Computed values

Q: What does DFT (r2SCAN) give for Li₂HgSiO₄ (space group I-42m)?
A: The ΔHf is -2.13 eV atom⁻¹.